| crystal | symmetry | case | functional | remark | result |
|---|---|---|---|---|---|
| α-cristobalite SiO2(101) with 4.9 single silanols per nm² | - | reaction O-H* + TiCp(NMe2)3 → O-Ti(C5H5)(NMe2)2* + HNMe2 (first ligand exchange), 1.63 nm² cell | HSE06-D3(BJ)//r2SCAN+rVV10 | not checked against measurements | adsorption energy E_ads of the reactant (negative = exothermic) -1.16 eV; reaction energy from separated reactants to separated products -1.61 eV; reaction energy ΔE at the best site sampled, with reactants and products at infinite separation -1.74 eV; energy of the adsorbed products relative to the separated reactants, prior to desorption -1.23 eV |
| hexagonal lanthanum oxide | P-3m1 | cobalt-on-lanthanum substitution, total magnetic moment 4 μB for q = 0 and 3 μB for q = -1 | DD-r2SCAN | the host also self-traps holes; such values missed their lab check | vertical emission energy for recombination of a valence band hole with the defect in charge state -1 1.21 eV; vertical excitation energy from the VBM to the defect level, initial charge state 0 3.86 eV |
| surface step Cu(dmap)2* → Cu(CH3N(CH3)CH2C(CH3)O)(dmap)* + H* on the Al-terminated θ-CuAl2(001) surface with a precoverage of 2.7 CH3CH(CH2)CH3 per nm² | - | 1.83 nm² cell, dmap: 1-dimethylamino-2-propoxide | RPBE//rev-vdW-DF2 | the surface itself rearranges; the layer rearranges into a higher form than its reference, and a lower one may exist; the search may have missed a lower arrangement of the layer | forward activation barrier from the adsorbed reactant 1.36 eV |
| gas-phase protonolysis TS for Ga(CH3)3 + (CH3)2NNH2 → Ga(CH3N(CH3)NH)(CH3)2 + CH4 | - | on the singlet potential energy surface | ωB97X-D3(BJ) | - | forming H–C bond length 1.42 Å; Mayer bond order (MBO) of the H–C bond being formed 0.49 |
| polar orthorhombic hafnium oxide | Pca2_1 | yttrium–tantalum complex (Y_Hf–Ta_Hf), charge -1, spin 1/2, about C1 symmetry, nucleus: Hf with 7 O at 2.04 to 2.24 Å, 3.47 Å from the atom with the most spin | HSE06 hybrid DFT | hardly checked against measurements for such a metal; the electron may be partly the host's own; the isotropic part lacks core polarization | smallest-magnitude principal value of the ¹⁷⁷Hf hyperfine tensor 9.83 MHz; intermediate-magnitude principal value of the ¹⁷⁷Hf hyperfine tensor 10.6 MHz; principal component of A(¹⁷⁷Hf) with the largest absolute value 11.0 MHz |
| amorphous In-Ga-Zn oxide (In:Ga:Zn = 1:4:1) | - | In atom (bonded to 5 O at 2.06 to 2.20 Å), defect-free, quenched sample 3 | r2SCAN meta-GGA | such values missed their lab check, which had only other elements; a learned potential made the glass | quadrupole coupling constant C_Q of ¹¹⁵In 294 MHz; η (EFG) 0.58 |
| 3C-SiC | F-43m | Mg on Si's site, 3C polytype, charge 0, spin 1, about C3v symmetry, nucleus: Si with 4 C at 1.86 to 1.89 Å, 1.86 Å from the atom with the most spin, mean of 6 alike | HSE06 hybrid DFT | the isotropic part lacks core polarization | ²⁹Si isotropic hf coupling (A_xx + A_yy + A_zz)/3 11.0 MHz; A_dip(²⁹Si) (A∥ = A_iso + 2A_dip) -0.59 MHz |
| zinc-blende GaAs | F-43m | Sn on Ga's site next to a vacancy of Ga, charge 0, spin 1, about Cs symmetry, nucleus: As with 3 Ga at 2.44 to 2.46 Å, with the most spin | HSE06 hybrid DFT | probably depends on the cell's size | spin density integrated over the atom's Voronoi cell 0.406 electrons; integrated s spin density inside the atomic PAW sphere 0.019 electrons; site-projected net spin of p character (PAW sphere) 0.206 electrons |
| ruthenium | P6_3/mmc | Mo on one Ru site paired with F displaced from the center of a second, vacant Ru site, supercell with 96 lattice sites | PBEsol on rescaled r2SCAN geometries | the same calculation in r2SCAN missed its lab check on indium's pairs in Cu and Ag; may include binding to the vacancy beside F; the interaction reaches far, so further shells and periodic images may matter | maximum binding energy among the configurations examined (attraction positive) 0.447 eV |
| wurtzite gallium nitride | - | vacancy–manganese complex (V_N–Mn_Ga), charge -1, spin 2, about C1 symmetry, nucleus: Ga with 3 N at 1.95 to 1.98 Å, 2.83 Å from the atom with the most spin | DD-PBE0 on HSE06 geometries | may be spin-contaminated; the isotropic part lacks core polarization | ⁶⁹Ga isotropic hyperfine coupling -59.9 MHz; b(⁶⁹Ga) (axial hf term, A∥ = a + 2b) -2.83 MHz |
| H-covered InN(0001) | - | reaction GaCl3(g) + H* → GaCl2* + HCl(g) (exchange with a surface group; the molecule's Cl atom bonds to the surface group's H atom, and the rest of the molecule stays on the surface) at a surface In atom, H on three top atoms in four, 1.30 nm² cell | ωB97M-V//r2SCAN+rVV10 | not checked against measurements | E_ads before reaction (negative = bound) -1.68 eV; reaction energy from separated reactants to separated products -1.10 eV |
| tetragonal rutile tin dioxide | - | copper-on-tin substitution, total magnetic moment 2 μB for q = -1 and 1 μB for q = -2 | DD-r2SCAN | such values missed their lab check | emission linewidth at 0 K for hole capture by the -2 charge state 0.53 eV |